{"formula": "V_O with added N near the a-Al2O3/a-InGaZnO4 interface", "case": "5.1 angstroms inside the Al2O3 (amorphous) from interface 2", "xc": "HSE06", "remark": "one site in one model; includes a wider rearrangement of the stack; a lower structure may be missing; the defect moves or rebonds away from this site; an unsure charge correction; not checked against measurements", "passivation reaction energy referenced to N2 molecules, with the Fermi level at mid-gap of amorphous InGaZnO4 (negative = exothermic) [eV]": 1.07, "reaction energy of passivation by NH3 with release of 3/2 H2, Fermi level at midgap of amorphous InGaZnO4 (negative = exothermic) [eV]": 2.18}
{"formula": "monoclinic gallium sesquioxide", "case": "defect pair of Ga-site Zr and a vacancy on the Ga sublattice (Zr_{Ga}–V_{Ga}), on Ga bonded to 4 O at 1.84 Å on average and Ga bonded to 4 O at 1.84 Å on average, magnetization 2 μB per cell at charge 0 and 1 μB per cell at charge -1", "xc": "DD-r2SCAN + one-dimensional multiphonon theory with HSE06 coupling", "remark": "it has rearranged away from the named sites; one charge is never the lowest (negative U); from an extrapolated curve; such values missed their lab check badly, and real capture can be far faster", "electron-capture cross section of the 0 charge state at 300 K, direct multiphonon process [cm²]": 4.7e-20}
{"formula": "anatase titanium(IV) oxide", "case": "Ti-site Co (Co_{Ti}), charge -1, spin 2, about Cs symmetry, nucleus: O with 2 Ti at 1.86 to 1.94 Å and 1 Co at 1.99 Å, 1.99 Å from the atom with the most spin, mean of 2 alike", "xc": "HSE06", "¹⁷O isotropic hyperfine coupling constant [MHz]": -17.2, "¹⁷O anisotropic hfi parameter (A∥ − a)/2 [MHz]": -2.93, "¹⁷O quadrupolar coupling constant C_Q [MHz]": -1.78, "EFG asymmetry (V_xx − V_yy)/V_zz": 0.35, "spin density integrated over the atom's Voronoi cell [electrons]": 0.083, "N_s↑ − N_s↓ in the atom's PAW sphere [electrons]": 0.008}
{"formula": "gas-phase dissociation As(OH)(OiPr)2⁺ → As(OH)(OiPr)⁺ + OiPr", "xc": "ωB97M-V//ωB97X-D3(BJ)", "remark": "not checked against measurements", "ΔE_diss(0 K) [eV]": 1.47}